IrZnGa4 (I4/mcm, tetragonal), neutral interstitial hydrogen atom (H_i), supercell size: 24 atoms | DFT-r2SCAN | maximum host-atom displacement: 0.226 Å
half-Heusler lithium zinc arsenide, neutral interstitial arsenic (As_i), supercell size: 48 atoms | DFT-r2SCAN | maximum host-atom displacement: 1.193 Å
C (P6/mmm), neutral H interstitial, 72-atom cell | r2SCAN+rVV10 | maximum host-atom displacement: 0.120 Å
Li2CaHfF8 (I-4, tetragonal), neutral interstitial hafnium (Hf_i), supercell size: 24 atoms | DFT-HSE06 | maximum host-atom displacement: 1.265 Å
AuRhO2 (P6_3/mmc, hexagonal), neutral interstitial oxygen (O_i), supercell size: 32 atoms | DFT-r2SCAN | maximum host-atom displacement: 0.232 Å
HfPt5Al (P4/mmm, tetragonal), neutral interstitial aluminum (Al_i), supercell size: 28 atoms | DFT-r2SCAN | maximum host-atom displacement: 0.070 Å
MnPd3 (P6_3/mmc, hexagonal), neutral interstitial carbon atom (C_i), supercell size: 24 atoms | DFT-r2SCAN | maximum host-atom displacement: 0.086 Å
AlSCl (P21/m), neutral H interstitial, 48-atom cell | r2SCAN+D3(BJ) | maximum host-atom displacement: 1.338 Å